ωB97M-V/C-PCM//B3LYP-D4 gives the aqueous cleavage of the Ge-N bond of Ge(OH)3-NHGeH3 (a cluster model of germanium oxynitride) by HF (3 extra explicit H2O, [etchant] = 1 M, associative pathway) (remark: this method missed its lab check) a complexation free energy at 25 °C (reactant complex minus separated reactants) of 24.1 kJ/mol, a Gibbs free energy of the first transition state (Ge-F bond formation) relative to the separated reactants at 25 °C of 22.3 kJ/mol, a ΔG of the adduct intermediate with respect to the separate reactants at 25 °C of -32.3 kJ/mol, a G(TS2) − G(separated reactants) for the Ge–N bond-breaking step at 25 °C of 11.1 kJ/mol and a relative free energy of the product complex (PC) at 25 °C, with the sum of the isolated reactants set to zero of -33.1 kJ/mol.
ωB97M-V/SMD//B3LYP-D4 predicts that the hydrolysis of the Si–H bond of the silicon cluster model SiH(SiH3)2-H in water (associative pathway in pure water, 4 extra explicit H2O) (remark: this method missed its lab check) has a complexation free energy at 25 °C (reactant complex minus separated reactants) of 24.7 kJ/mol, a ΔG of the adduct intermediate with respect to the separate reactants at 25 °C of 117.9 kJ/mol, a Gibbs energy ΔG of the second TS (silicon–hydrogen bond cleavage and 2 hydrogen transfers) relative to the separate reactants at 25 °C of 123.9 kJ/mol and a relative free energy of the product complex (PC) at 25 °C, with the sum of the isolated reactants set to zero of -25.6 kJ/mol.
ωB97M-V/C-PCM//B3LYP-D4 gives Ge–H bond scission in GeF3-H by F⁻(aq) (3 extra explicit H2O, [etchant] = 1 M, associative pathway) (remark: this method missed its lab check) a complexation free energy at 25 °C (reactant complex minus separated reactants) of 39.3 kJ/mol, a ΔG of the adduct intermediate with respect to the separate reactants at 25 °C of -39.3 kJ/mol, a Gibbs energy of the second transition state relative to the separated reactants (Ge-F forms, Ge-H breaks and 3 H transfers, 25 °C) of 57.1 kJ/mol and a relative free energy of the product complex (PC) at 25 °C, with the sum of the isolated reactants set to zero of -80.0 kJ/mol.
PBE0-D3(BJ)/SMD//B3LYP-D4 predicts that the GeH2(SiH3)-SiH3 + 2 HF reaction (aqueous, Ge-Si cleavage, SiGe cluster model) (direct mechanism with no adduct intermediate, 3 additional explicit waters, preformed etchant complex at 1 mol/L) (remark: this method missed its lab check) has a complexation free energy at 25 °C (reactant complex minus separated reactants) of 29.5 kJ/mol, a G_rel of the TS (Ge–F formation + Ge–Si scission + 4 H transfers, 25 °C, zero at isolated reactants) of 181.7 kJ/mol and a relative free energy of the product complex (PC) at 25 °C, with the sum of the isolated reactants set to zero of 40.7 kJ/mol.
PBE0-D3(BJ)/SMD//B3LYP-D4 predicts that the aqueous cleavage of the Si-O bond of Si(OH)3-OZr(OH)3 (a cluster model of a silicate of Zr) by H3PO4 (3 further explicit waters, etchant at 1 mol/L, associative path) (remark: this method missed its lab check; includes the metal's uptake of water; the metal may hold too few waters; forms with a further bridge, which can be much lower, were left out) has a complexation free energy at 25 °C (reactant complex minus separated reactants) of -53.5 kJ/mol, a Gibbs free energy of the first transition state (Si-O bond formation) relative to the separated reactants at 25 °C of 9.0 kJ/mol, a ΔG of the adduct intermediate with respect to the separate reactants at 25 °C of 5.2 kJ/mol, a G(TS2) − G(separated reactants) for the Si–O bond-breaking step at 25 °C of 21.0 kJ/mol and a relative free energy of the product complex (PC) at 25 °C, with the sum of the isolated reactants set to zero of -14.0 kJ/mol.
LC-ωPBE-D3(BJ)/SMD//B3LYP-D4 gives OH⁻-mediated Ge–Si bond scission in the SiGe model cluster Ge(GeH3)2(OH)-SiH3 in water (3 extra explicit H2O, [etchant] = 1 M, associative pathway) (remark: this method missed its lab check) a complexation free energy at 25 °C (reactant complex minus separated reactants) of 14.9 kJ/mol, a Gibbs free energy difference ΔG at 25 °C of transition state 1 (Ge-O formation accompanied by H transfer) with respect to the sum of the isolated reactants of 35.6 kJ/mol, a relative Gibbs energy of intermediate 1 (adduct, 25 °C, separated reactants = 0) of 36.5 kJ/mol, a G(TS2) − G(separated reactants) for the Ge–Si bond-breaking step at 25 °C of 97.1 kJ/mol, a G(INT2) − G(separated reactants) at 25 °C (bond broken, new group on the center) of 92.7 kJ/mol and a Gibbs free energy of TS3 (H transfer) relative to the separated reactants at 25 °C of 99.2 kJ/mol.
LC-ωPBE-D3(BJ)/SMD//B3LYP-D4 predicts that Si-Si oxidation in SiH2(SiH3)-SiH3 (Si cluster model) by aqueous H2O2 + HF (one-step oxidation by 1 molar preassociated etchant with 3 added explicit waters) (remark: this method missed its lab check) has a complexation free energy at 25 °C (reactant complex minus separated reactants) of 24.8 kJ/mol, a Gibbs energy of the transition state relative to the separated reactants (2 Si-O bonds form, Si-Si breaks, O-O breaks and 2 H transfers, 25 °C) of 151.1 kJ/mol and a relative free energy of the product complex (PC) at 25 °C, with the sum of the isolated reactants set to zero of -460.8 kJ/mol.
ωB97M-V/SMD//B3LYP-D4 gives aqueous Si–N cleavage of the Si(NH2)2(OH)-NHSiH3 cluster model of SiN_x with water as the reactant and H2SO4 as the promoter (3 extra explicit H2O, [preassociated etchant] = 1 M, associative mechanism) (remark: this method missed its lab check) a complexation free energy at 25 °C (reactant complex minus separated reactants) of -22.6 kJ/mol, a Gibbs free energy of the first transition state (Si-O bond formation) relative to the separated reactants at 25 °C of -20.7 kJ/mol, a relative Gibbs energy of intermediate 1 (adduct, 25 °C, separated reactants = 0) of -52.4 kJ/mol, a G(INT2, adduct) − G(separated reactants) at 25 °C of -82.3 kJ/mol, a Gibbs free energy of TS3 (H transfer) relative to the separated reactants at 25 °C of -53.5 kJ/mol and a Gibbs free energy change for forming the third intermediate (adduct) from the isolated reactants at 25 °C of -68.4 kJ/mol.
PBE0-D3(BJ)/SMD//B3LYP-D4 predicts that silicon nitride Si-N scission by OH⁻ with N(CH3)4⁺ (aqueous, cluster model Si(NH2)2F-NHSiH3) (3 extra explicit H2O, [preassociated etchant] = 1 M, associative mechanism) (remark: this method missed its lab check) has a complexation free energy at 25 °C (reactant complex minus separated reactants) of 21.6 kJ/mol, a Gibbs free energy difference ΔG at 25 °C of transition state 1 (Si-O formation accompanied by H transfer) with respect to the sum of the isolated reactants of 46.0 kJ/mol, a relative Gibbs energy of intermediate 1 (adduct, 25 °C, separated reactants = 0) of -9.3 kJ/mol, a ΔG of TS2 vs. separated reactants (H transfer, 25 °C) of 26.9 kJ/mol, a G(INT2, adduct) − G(separated reactants) at 25 °C of 30.5 kJ/mol and a relative free energy of the product complex (PC) at 25 °C, with the sum of the isolated reactants set to zero of -32.5 kJ/mol.
r2SCAN-D4/SMD//B3LYP-D4 gives the splitting of the germanium–hydrogen bond of GeH(SiH3)(OH)–H (a cluster mimicking SiGe) by HF dissolved in water (3 extra explicit H2O, [etchant] = 1 M, associative pathway) (remark: this method missed its lab check) a complexation free energy at 25 °C (reactant complex minus separated reactants) of 14.9 kJ/mol, a ΔG(separated reactants → TS1) for Ge-F formation with 4 H transfers at 25 °C of 51.5 kJ/mol, a ΔG of the adduct intermediate with respect to the separate reactants at 25 °C of 11.3 kJ/mol, a Gibbs energy ΔG of the second TS (germanium–hydrogen bond cleavage and 4 hydrogen transfers) relative to the separate reactants at 25 °C of 105.4 kJ/mol and a relative free energy of the product complex (PC) at 25 °C, with the sum of the isolated reactants set to zero of -12.5 kJ/mol.
ωB97M-V/C-PCM//B3LYP-D4 gives the aqueous oxidation of the Ge-Si bond of GeH2(SiH3)-SiH3 (a cluster model of SiGe) by Cl2 (3 further explicit waters, etchant at 1 mol/L, one-step oxidation) (remark: this method missed its lab check) a complexation free energy at 25 °C (reactant complex minus separated reactants) of 38.2 kJ/mol, a ΔGTS vs. isolated reactants (Ge–Cl + Si–Cl formation, Ge–Si + Cl–Cl scission, T = 25 °C) of 112.1 kJ/mol and a relative free energy of the product complex (PC) at 25 °C, with the sum of the isolated reactants set to zero of -316.8 kJ/mol.
LC-ωPBE-D3(BJ)/SMD//B3LYP-D4 predicts that the aqueous cleavage of the Si-Si bond of SiH2(OH)-SiH2PH2 (a cluster model of phosphorus-doped silicon) by OH⁻ (3 extra explicit H2O, [etchant] = 1 M, associative pathway) (remark: this method missed its lab check) has a complexation free energy at 25 °C (reactant complex minus separated reactants) of -9.9 kJ/mol, a ΔG(separated reactants → TS1) for Si-O formation with 2 H transfers at 25 °C of 45.8 kJ/mol, a relative Gibbs energy of intermediate 1 (adduct, 25 °C, separated reactants = 0) of 20.8 kJ/mol, a G(INT2) − G(separated reactants) at 25 °C (bond broken, new group on the center) of 7.5 kJ/mol, a Gibbs free energy of TS3 (H transfer) relative to the separated reactants at 25 °C of 12.8 kJ/mol and a relative free energy of the product complex (PC) at 25 °C, with the sum of the isolated reactants set to zero of -90.7 kJ/mol.
PBE0-D3(BJ)/SMD//B3LYP-D4 predicts that Si–N bond rupture upon H3PO4 attack on the silicon nitride model compound Si(NH2)2F-NHSiH3 in aqueous media (no further explicit waters, etchant at 1 mol/L, associative path) (remark: this method missed its lab check) has a complexation free energy at 25 °C (reactant complex minus separated reactants) of -15.4 kJ/mol, a Gibbs free energy of the first transition state (Si-O bond formation) relative to the separated reactants at 25 °C of -3.2 kJ/mol, a relative Gibbs energy of intermediate 1 (adduct, 25 °C, separated reactants = 0) of -48.4 kJ/mol, a ΔG of TS2 vs. separated reactants (H transfer, 25 °C) of -37.1 kJ/mol, a G(INT2, adduct) − G(separated reactants) at 25 °C of -54.6 kJ/mol and a G_rel of the 3rd TS (Si-N bond-breaking step, T = 25 °C, zero at isolated reactants) of -20.7 kJ/mol.
PBE0-D3(BJ)/SMD//B3LYP-D4 predicts that HF-promoted aqueous Si–Br hydrolysis in SiH2(SiH3)–Br (a model cluster for Si after halogen etching) (3 extra explicit H2O, [etchant] = 1 M, associative pathway) (remark: this method missed its lab check) has a complexation free energy at 25 °C (reactant complex minus separated reactants) of 29.1 kJ/mol, a ΔG of the adduct intermediate with respect to the separate reactants at 25 °C of 15.8 kJ/mol, a ΔG_TS2 (Si-Br breaking + 2 H transfers, T = 25 °C, relative to the free reactants) of 15.7 kJ/mol and a relative free energy of the product complex (PC) at 25 °C, with the sum of the isolated reactants set to zero of -4.0 kJ/mol.
ωB97M-V/SMD//B3LYP-D4 gives the aqueous cleavage of the Si-O bond of Si(OSi(OH)3)2(OH)-OSi(OH)3 (a cluster model of SiO2) by HF (3 further explicit waters, etchant at 1 mol/L, associative path) (remark: this method missed its lab check) a complexation free energy at 25 °C (reactant complex minus separated reactants) of 14.7 kJ/mol, a Gibbs free energy difference ΔG at 25 °C of transition state 1 (Si-F formation accompanied by H transfer) with respect to the sum of the isolated reactants of 61.1 kJ/mol, a ΔG of the adduct intermediate with respect to the separate reactants at 25 °C of 53.2 kJ/mol and a relative free energy of the product complex (PC) at 25 °C, with the sum of the isolated reactants set to zero of 7.8 kJ/mol.
LC-ωPBE-D3(BJ)/SMD//B3LYP-D4 predicts that the aqueous cleavage of the Si-O bond of Si(OSiH3)2(CH3)-OSiH3 (a cluster model of a low-k organosilicate) by water (helped by NH3) (3 further explicit waters, etchant at 1 mol/L, associative path) (remark: this method missed its lab check) has a complexation free energy at 25 °C (reactant complex minus separated reactants) of 31.3 kJ/mol, a Gibbs free energy difference ΔG at 25 °C of transition state 1 (Si-O formation accompanied by H transfer) with respect to the sum of the isolated reactants of 66.0 kJ/mol, a ΔG of the adduct intermediate with respect to the separate reactants at 25 °C of 55.9 kJ/mol, a G(TS2) − G(separated reactants) for the Si–O bond-breaking step at 25 °C of 76.7 kJ/mol and a relative free energy of the product complex (PC) at 25 °C, with the sum of the isolated reactants set to zero of 25.8 kJ/mol.